optPBE-vdW gives the (10$\bar{1}$1) Ta$_6$Fe$_7$ mu phase surface (12.3 Å thick) an average DOS within approximately ±0.2 eV of the Fermi level of 1.282 states/eV per atom, a spin polarization P close to the Fermi level of -14.92 % and a maximum local spin moment of 2.450 μ_B.
DFT (PBEsol) predicts that the (100) surface of Cu4Al (space group P21/m) (8.4 Å film) has an average DOS within approximately ±0.2 eV of the Fermi level of 0.389 states/eV per atom.